{"formula": "Na3InCl6", "sg": "#146", "case": "pressure: 2 GPa", "xc": "HSE06 hybrid DFT", "lattice parameter along the a axis [Å]": 6.764, "unit-cell parameter c [Å]": 17.95, "crystallographic density Dx [g/cm^3]": 2.777, "mean nearest-neighbour distance [Å]": 2.567, "shortest In–neighbor distance in the first coordination shell [Å]": 2.502, "longest In bond length in the first coordination shell [Å]": 2.531}